Simulation summary

InCdIO₆ in No. 150; DD-RSH-CAM; calculated band gap by DD-RSH-CAM: 4.56 eV
Ruddlesden-Popper Al₂Sm₂SrO₇; r2SCAN meta-GGA (remark: 4f levels left out); calculated band gap: 4.06 eV
RhSn2 in I4/mcm; r2SCAN meta-GGA; calculated band gap: 0.00 eV [experiment: band gap 0 eV (C16, a metal, no gap)]
PbAuAc in No. 216, (111)-oriented surface; r2SCAN meta-GGA; surface energy: 1.00 J/m²
Au2ZrCl6 in C2/m; r2SCAN+rVV10; density: 4.90 g/cm³; cohesive energy: 3.65 eV/atom
NH-bridged silicon dimer with H₃C (left) and H (right) terminations at +0.5% strain; Quantum ESPRESSO (PBE, equivalent core); Si 2p shift of the right atom: 0.89 eV
Zr₂U₂LuC₅ in No. 166; r2SCAN meta-GGA; largest atomic moment: 0.90 μB; magnetisation: 0.00 T; size of the spin polarisation at Fermi level: 0.0 %; lead of parallel spins over the best other order: -16 meV per magnetic atom
Ta₆Ba₃Si₄O₂₆ in No. 189; r2SCAN meta-GGA; net magnetic moment: 0.00 μB per atom
RbGeI3 in Pna21; r2SCAN+rVV10; formation energy: -0.88 eV per atom
Hg₃PbCaCl₁₂ in No. 5; HSE06+D3; density: 4.45 g/cm³; energy above competing phases: 55 meV/atom
rubidium fluoroborate in No. 215; r2SCAN meta-GGA; formation energy: -3.24 eV per atom [experiment: RbBF4 (Pnma): formation enthalpy -1880 kJ/mol]
Rh₃AcB₂ in No. 191; r2SCAN meta-GGA; density: 10.89 g/cm³; energy above competing phases: 54 meV/atom; cohesive energy: 6.00 eV/atom; states at Fermi level: 0.46 per eV per atom
crystal of SnSe grown at anion share 1 and a temperature of 575 °C, with sodium doping of 10^19.55 per cm³; our DFT code (r2SCAN) (remark: in holes, at the solubility limit); log10 of the doping limit per cm³: 20.51
GaBa₂SbO₆ in No. 225; an optimally tuned hybrid (PBE-based); tuned share of exact exchange at short range: 24.9 %; spread of the Wannier function that it's tuned on: 0.95 Å²
ThCuNTe in No. 129, (102)-oriented surface; HSE06, with the vacuum from r2SCAN+rVV10; ionisation energy by HSE06: 4.32 eV; electron affinity by HSE06: 2.50 eV
NV⁻ in diamond with back Si+Si+Si, 1.1% ¹³C and 4.7% ²⁹Si; our DFT code (PBE, 216 sites) and PyCCE; nuclear memories per centre: 0.448; Ramsey time T2*: 1.32 µs; Hahn-echo time T2: 0.902 ms
defect chalcopyrite cadmium aluminum sulfide; r2SCAN meta-GGA; formation energy: -1.16 eV per atom
orthorhombic strontium metaplumbate, element: O, temperature: 1200, vacancies: 2; PET-MAD corrected by r2SCAN, by classical dynamics (remark: an upper limit); log10 of O's tracer diffusion coefficient (or its upper limit) at 1200 K with 2% of its sites empty, in dynamics under a potential corrected by DFT: -6.23 cm²/s; log ionic conductivity of O (or its upper limit) at 1200 K with 2% of its sites empty: -0.69 log₁₀ of S/cm
zirconium(I) chloride in No. 166; r2SCAN+rVV10; barrier to sliding: 1.05 meV/Å²
C2S in No. 70; r2SCAN meta-GGA; density: 3.12 g/cm³; energy above competing phases: 20 meV/atom; cohesive energy: 6.19 eV/atom [experiment: Ca2SiO4 (phase not stated): density 3.27 g/cm³ (monoclinic)]
potassium hexafluoroplatinate in No. 225; GW (G₀W₀@r2SCAN); calculated band gap: 7.21 eV
brownmillerite-type C2A; r2SCAN meta-GGA; net magnetic moment: 0.00 μB per atom
TlPt₂YP₂ in No. 164, face: (0 0 1); r2SCAN meta-GGA; mean surface energy of the equilibrium shape: 0.50 J/m²; share of the equilibrium shape on its main form of face: 58 %; flatness of the equilibrium shape: 2.98; elongation of the equilibrium shape: 1; sphericity of the equilibrium shape: 0.75; formation energy of a 5 nm particle: -0.775 eV per atom
PtTh₂Si₃ in No. 44; r2SCAN+rVV10; density: 9.91 g/cm³; cohesive energy: 6.62 eV/atom; states at Fermi level: 0.34 per eV per atom